Computed values

r2SCAN+rVV10 predicts that Rh2 cluster adsorbed on the clean (1̄11) surface of monoclinic HfO₂ (lowest form found, unreacted with the surface) (remark: this method missed its lab check) has an excess energy per atom relative to the bulk metal of 2.44 eV and an E_bind per atom, free-atom reference (positive = stable) of 3.34 eV.
rev-vdW-DF2 predicts that Ag_6 cluster on the bare buckled-dimer Si(100) surface in its p(2×2) cell (lowest form found, unreacted with the surface) (remark: the same calculation in r2SCAN+rVV10 missed its lab check) has an excess energy per atom relative to the bulk metal of 0.14 eV, an E_bind per atom, free-atom reference (positive = stable) of 2.62 eV, an energy cost of dividing into two surface-bound clusters with 4 and 2 atoms of 0.42 eV and an energy cost of dividing into two surface-bound clusters with 3 and 3 atoms of 0.90 eV.
r2SCAN+rVV10 predicts that an adsorbed Rh6 cluster on an α-cristobalite SiO₂(101) slab with areal densities of 2.4 nm⁻² for OSi(CH3)3 and 2.4 nm⁻² for OH (lowest form found, unreacted with the surface) (remark: this method missed its lab check; may include a change of the surface itself; an atom lies within the surface) has an excess energy per atom relative to the bulk metal of 2.53 eV and an E_bind per atom, free-atom reference (positive = stable) of 3.26 eV.
RPBE predicts that ruthenium cluster (n = 6) on a bare TiN(111) substrate with an titanium-terminated surface (lowest form found, unreacted with the surface) (remark: the same calculation in r2SCAN+rVV10 missed its lab check; a much lower form may have been missed; a larger cell may hold a lower, longer shape; the slab's magnetism may be an artefact) has an excess energy per atom relative to the bulk metal of 0.08 eV, an E_bind per atom, free-atom reference (positive = stable) of 5.90 eV, an energy cost of dividing into two surface-bound clusters with 4 and 2 atoms of -0.27 eV and an energy cost of dividing into two surface-bound clusters with 3 and 3 atoms of -0.40 eV.
r2SCAN+rVV10 predicts that Ir cluster with 4 atoms on a free-standing MoS₂ single layer containing V_S at one in 16 top S sites (lowest form found, unreacted with the surface) (remark: this method missed its lab check) has an excess energy per atom relative to the bulk metal of 2.11 eV and an E_bind per atom, free-atom reference (positive = stable) of 5.47 eV.